Simulation summary

We ran PET-OMat-S (machine-learned potential) on a neutral Mn-on-Pt antisite (site 1 of 4) in Sc2MnPt9 (space group P4/mmm) (24-atom cell, from the pure elements) and found that its defect formation energy is 0.01 eV.

When neutral Ga_{Te} in MnGa2S3Te (space group P1, triclinic) (vs. pure elements, 35 atoms/cell) is calculated with r²SCAN, the defect formation energy is 2.00 eV.

We ran rev-vdW-DF2 on a neutral B interstitial in Ti5Se8 (space group C2/m) (26-atom cell, Se-rich) (remark: doubtful: it includes the strain energy of another functional's geometry) and found that its defect formation energy is 2.25 eV.

When a neutral Cr vacancy (site 2 of 2) in Cr4AuGaC2 (space group P-6m2) (32-atom cell, from the pure elements) is calculated with r²SCAN (remark: doubtful: the cells may be in different spin or electronic states, so their differences needn't come from the stated change), the defect formation energy is -0.79 eV.

We ran PET-OMAD-S (machine-learned potential) on neutral V_{As} (site 2 of 4) in Ta3MoAs4P4 (space group Cm, monoclinic) (vs. pure elements, 36 atoms/cell) and found that its defect formation energy is 1.67 eV.

We ran r²SCAN on a neutral Hf-on-Mo antisite in Hf2MoPd (space group Fm-3m) (32-atom cell, from the pure elements) and found that its defect formation energy is 1.66 eV.

When neutral Sb_{i} in Ra2MgSb2 (space group Ibam, orthorhombic) (vs. pure elements, 30 atoms/cell) is calculated with LDA (remark: doubtful: it includes the strain energy of another functional's geometry), the defect formation energy is 1.26 eV.

We ran r²SCAN on a neutral Ge vacancy (site 2 of 2) in SnGe2Si3N8 (space group Pm) (28-atom cell, from the pure elements) and found that its defect formation energy is 8.87 eV.

When neutral V_{O} in La2OS2 (space group Ibam, orthorhombic) (vs. pure elements, 30 atoms/cell) is calculated with r²SCAN, the defect formation energy is 5.47 eV.

We ran PBEsol on neutral V_{Rh} in LaRhPdSbAs (space group P4/nmm, tetragonal) (vs. pure elements, 30 atoms/cell) and found that its defect formation energy is 1.46 eV.

We ran r²SCAN on a neutral Sn vacancy (site 3 of 4) in SiSn (space group P3m1) (32-atom cell, Sn-rich) and found that its defect formation energy is 2.31 eV.

We ran r2SCAN+rVV10 on neutral V_{In} in La3Pt2NiIn3 (space group P31m, trigonal) (vs. pure elements, 27 atoms/cell) and found that its defect formation energy is 1.98 eV.